Computed values

According to r²SCAN, NdFeGe₂ [P1̄] has a heat of formation of -0.52 eV atom⁻¹.
At the r²SCAN level, Sr₂Rh₃PdGe₄ [P4̄m2] shows an unscreened Drude plasma energy of 3.87 eV, a minimum principal-axis bare plasma energy ħω_p,min of 2.17 eV, a first (lowest) plasmon energy of 12.66 eV, a plasmonic FOM (−Re ε/Im ε) at 633 nm of 0.91, an αs (opaque sample) of 35 % and a daylight transmission at 10 nm thickness of 42 %.